| Crystal | Space group | System | Functional | Remark | Shortest Ti-N distance (among the unstrained crystal's neighbours, at the highest stress) [Å] | Longest Ti-N distance (among the unstrained crystal's neighbours, at the highest stress) [Å] |
|---|---|---|---|---|---|---|
| TiN | Fm3̄m | [110] compression with full transverse and shear relaxation | r²SCAN | past the first instability in r2SCAN | 2.07 | 2.15 |